Computed values

- ZnF2 (110), ligand transfer F* + Si(CH3)4 → CH3* + SiF(CH3)3, which hands CH3 to a top Zn atom (originally bonded to 5 F), lateral cell area of 1.65 nm²: r²SCAN+rVV10 C-Zn distance at the transition state (a bond that the reaction forms) 2.01 Å, Si-F distance at the transition state (a bond that the reaction forms) 2.06 Å, Si-C distance at the transition state (a bond that the reaction breaks) 2.51 Å, F-Zn distance at the transition state (a bond that the reaction breaks, shorter of two) 2.13 Å, F-Zn distance at the transition state (a bond that the reaction breaks, longer of two) 2.13 Å, lower bound on the transition state's imaginary frequency 177 cm-1